DFT results

1. Hf<sub>3</sub>Se<sub>5</sub>S, As<sub>S</sub> in a sheet, 1 in 4: r2SCAN (remark: doubtful) work function 6.12 eV